At the r2SCAN+U level, Na$_{2}$HgMnCl$_{6}$ [P2$_{1}$/c] shows a mean Bader basin volume V$_{Bader}$ of Na of 9.8 Å3, a mean Bader basin volume V$_{Bader}$ of Hg of 19.8 Å3, a mean Bader basin volume V$_{Bader}$ of Mn of 11.3 Å3 and a mean Bader basin volume V$_{Bader}$ of Cl of 30.2 Å3.